Simulation summary

Calculations on Na2LiScF6 (space group Fm-3m) with DFT-PBE yield a theoretical bandgap of 6.12 eV.

With HSE06@PBE, we obtain for Al2 S1 Se1 (space group P3m1) a theoretical bandgap of 2.05 eV.

Calculations on an atomically thin sheet of S1 Se1 W1 (-1% biaxial strain in its plane) with DFT-HSE06 yield a theoretical bandgap of 2.32 eV.

Calculations on Ba2 Br2 O1 (space group Cmmm) with DFT (LDA) yield a theoretical bandgap of 2.86 eV.

Calculations on Cr2 Fe1 N1 Ru1 (space group P4/mmm) (+1% biaxial strain in the (110) plane) with DFT-PBEsol yield a theoretical bandgap of 0.00 eV.

With HSE06@PBE, we obtain for InGa3O6 (space group Cm) (-2.4% biaxial strain in the (100) plane) a theoretical bandgap of 3.28 eV. When (In0.25Ga0.75)2O3 (alloy) is measured, the band gap is 4.55 eV (film).

With DFT (LDA), we obtain for Cd2 Ge1 Hf1 O6 (space group R3) (at 4 GPa) a theoretical bandgap of 2.16 eV.

Calculations on Nb1 O5 Ta1 (space group C2/m) (at 1.5 GPa) with HSE06@PBE yield a theoretical bandgap of 3.73 eV.

Calculations on Hf2 N3 V1 (space group P-3m1) (-1.2% biaxial strain in the (11-20) plane) with DFT-r2SCAN yield a theoretical bandgap of 0.00 eV.

Calculations on Al3B4N7 (space group Cm) (at 2 GPa) with PBE0 yield a theoretical bandgap of 4.73 eV.

With DFT-PBEsol, we obtain for O6 Pb1 Sr2 Zr1 (space group P4/mmm) (on the lattice of Ba2ZrPbO6) a theoretical bandgap of 1.21 eV.

Calculations on Hg6 S1 Se5 (space group P3m1) with DFT-r2SCAN yield a theoretical bandgap of 0.00 eV.

Calculations on Au1 Br1 Cl1 Na1 (space group R3m) with HSE06@PBE yield a theoretical bandgap of 1.07 eV.

Calculations on Mo1 N6 Ta2 W3 (space group Amm2) with DFT-PBEsol yield a theoretical bandgap of 0.00 eV.

With GW (G0W0 from PBE), we obtain for zinc-blende cadmium sulfide (space group F-43m) a theoretical bandgap of 2.15 eV. Experiment gives CdS (F-43m) a band gap of 2.42 eV (sphalerite, 298 K).

With DFT-PBEsol, we obtain for tantalum pentoxide (space group I4/mmm) a theoretical bandgap of 1.64 eV. As measured, Ta2O5 (phase not stated) has a band gap of 3.9 eV.

Calculations on defect chalcopyrite ZnGa2S4 (space group I-4) with PBEsol+D3 yield a theoretical bandgap of 2.53 eV.

With PBE+D3(BJ), we obtain for MgGa2GeN4 (space group I-4) (+3% biaxial strain in the (110) plane) a theoretical bandgap of 1.46 eV.

Calculations on strontium oxide (space group P4/nmm) with GW (G0W0 from PBE) yield a theoretical bandgap of 4.61 eV. In experiments on SrO (Fm-3m), the band gap is 5.8 eV.

With HSE06@PBE, we obtain for Mo3 Se8 W1 (space group P-6m2) (+0.5% uniaxial strain along [1-100]) a theoretical bandgap of 1.17 eV.

With revPBE, we obtain for an atomically thin sheet of tungsten ditelluride a theoretical bandgap of 0.00 eV.

Calculations on zinc-blende aluminum phosphide (space group F-43m) with HSE06@PBE yield a theoretical bandgap of 2.36 eV. Experiment gives it a band gap of 2.5 eV (0 K).

Calculations on Sc2InN3 (space group P4/mmm) (+4.5% uniaxial strain along [001], other dimensions held) with HSEsol (remark: doubtful: the step to a band edge, which was taken from another method's bands, may not hold here) yield a theoretical bandgap of 1.23 eV.

With DFT-r2SCAN, we obtain for zinc phosphide (space group Ia-3) (at 5 GPa) a theoretical bandgap of 0.54 eV. In the lab, Zn3P2 (tetragonal, P42/nmc) at ambient pressure shows a band gap of 1.5 eV (direct).

With HSE06@PBE, we obtain for Na2 Sb2 Se3 Te1 (space group Pm) (-1% biaxial strain in the (001) plane) a theoretical bandgap of 1.23 eV.

Calculations on bcc palladium with PW91 yield a theoretical bandgap of 0.00 eV. When Pd (phase not stated) is measured, the band gap is 0 eV (a metal, no gap).

With DFT-HSE06, we obtain for MgO (space group F-43m) (on the lattice of ZnO) a theoretical bandgap of 5.29 eV. When unstrained MgO (rock-salt, Fm-3m) is measured, the band gap is 7.8 eV (approximate).

With GW (G0W0 from PBEsol), we obtain for rock-salt magnesium sulfide (-1% biaxial strain in the (001) plane) a theoretical bandgap of 4.18 eV.

With DFT-r2SCAN, we obtain for Nb3 P4 Ta1 (space group C2) (+0.75% uniaxial strain along [100]) a theoretical bandgap of 0.00 eV.

With optB88-vdW, we obtain for Ge1 Si1 Sn1 (space group Cm) (+0.8% biaxial strain in the (100) plane) a theoretical bandgap of 0.00 eV.

Calculations on Co12 Ta1 Ti3 (space group R-3m) with LDA (VWN) yield a theoretical bandgap of 0.00 eV.

Calculations on F4 K1 Na1 Ni1 (space group I4mm) with DFT-PBEsol (remark: doubtful) yield a theoretical bandgap of 0.50 eV.